When the reaction Si-O + NH3 → Si-NH2 + H-O of one molecule with one Si-O bond in organosilicate glass (SiCOH) with 25% of the bridging O atoms replaced by CH2 (Si32C16O48H32 supercell) (a single 1.62 Å bond, picked for its low product energy, between the attacked Si (bound to 4 O) and the leaving O (bound to 2 Si, bond angle 131°)) is calculated with transition-state theory on r2SCAN+rVV10 (remark: not checked against measurements; the glass is a bond-switching model; no tunnelling or back reaction), the log10 of the frequency factor in s⁻¹ at 900 °C, zero-point term included is 10.1.
We ran r2SCAN+rVV10//rev-vdW-DF2 on the reaction CNH2* → CNH* + H* on Ru/Si-terminated CsCl-type RuSi(110) (remark: not checked against measurements) and found that its reaction energy E_rxn, non-interacting separate adsorbates is 0.32 eV.